Computed values

| crystal | system | method | remark | result |
|---|---|---|---|---|
| amorphous InGaZnO4 with 6.9 OH per nm² | surface O atom (bonded to Ga, and to Si of the adsorbate; 0.3 Å below the adsorbate-free surface's top heavy atom; one of 2 alike) beside the adsorbed product of the step O-H* + O-SiH3* → (O)2SiH2* + H2 (earlier: SiH3(NiPr2) binds at O-H and loses NiPr2 as HNiPr2), coverage 0.86 per nm² | PBEsol ΔSCF on r2SCAN+rVV10 geometries | its lab check passed, but had no case like this; one small patch, and a learned potential made the glass; the surface is metastable, as it has a lower form; the product may have lower forms | O 1s XPS binding energy referred to the vacuum level of the surface before adsorption and calibrated to a single measured peak 535.73 eV; ΔE<sub>B</sub>(O 1s) relative to the substrate line 1.09 eV |
| pristine CoSi<sub>2</sub>(111) terminated by a complete Si–Co–Si triple layer | surface Co atom (bonded to 7 Si, and to Cl of the adsorbate; 0.5 Å below the adsorbate-free surface's top heavy atom; one of 2 alike) beside reacted SOCl2 (split into OS (on Co and Si) and 2 × Cl (on Co and Si)), coverage 0.91 per nm² | RPBE ΔSCF on r2SCAN+rVV10 geometries | its lab check passed, but had no case like this; its calibration, in a metal, may not carry over; other products may be lower | Fermi-referenced Co 2p3/2 XPS binding energy calibrated to a single measured peak 778.33 eV |